First-principles data

crystal; space group; system; functional; remark; result
reaction SiH2Cl2* → SiHCl2* + H* on Si-terminated C54-TiSi2(111) precovered with 3.9 (Cp) per nm²; -; A = 1.82 nm²; harmonic transition-state theory on RPBE//rev-vdW-DF2; "the layer has a lower arrangement that the search missed; the barrier may be too high, as the path starts above the reactants' lowest state; the surface itself rearranges; the layer rearranges into a higher form than its reference, and a lower one may exist; the saddle is mainly another motion than the bond's breaking"; log10 of the reactive sticking coefficient at 300 °C, neglecting site blocking by the layer -22.8
HfZrO₄; Pc; complex of a missing O atom and Y on the Zr site, O site, 1 Hf + 2 Zr neighbours at a mean 2.11 Å, net moment 0 μB at charge +1 and 1 μB at charge 0; DD-r2SCAN + one-dimensional multiphonon theory with HSE06 coupling; "other routes probably dominate; such values missed their lab check badly, and real capture can be far faster"; electron capture cross-section σ_n at room temperature via direct multiphonon emission, defect charge q = +1 before capture 3.9e-16 cm²
amorphous GaZnO_x (Ga/Zn = 5/1); -; "O atom (neighbours Ga at 1.91 Å (which has 5 O), Zn at 1.92 Å (5 O), Ga at 2.07 Å (5 O), Zn at 2.13 Å (5 O); 3.68 Å from the defect) at an O vacancy (charge 0; the missing O was bonded to 3 Ga; nearest metals Ga at 1.6 Å, Ga at 1.7 Å, Ga at 2.1 Å, Zn at 2.8 Å and Ga at 3.0 Å)"; LAK on r2SCAN geometries; "such values missed their lab check; a learned potential made the glass"; "¹⁷O C_Q 2.58 MHz; asymmetry parameter η of the electric field gradient tensor 0.35"
structurally distorted (100)-oriented cubic TaN with a bare surface; -; Hf atom (bonded to 4 N, and to N of the surface) of intact adsorbed Hf(NMe2)4, surface coverage 0.65 nm⁻²; r2SCAN ΔSCF on r2SCAN+rVV10 geometries; "its lab check passed, but had no case like this; the thin slab distorts; the surface is metastable, as it has a lower form; the slab is probably too thin, so it may be 0.4 eV off; its calibration, in a metal, may not carry over; less sure for a transition metal in a compound"; binding energy of the Hf 4f7/2 photoemission line (zero at the Fermi level, calibrated using one measured line) 15.93 eV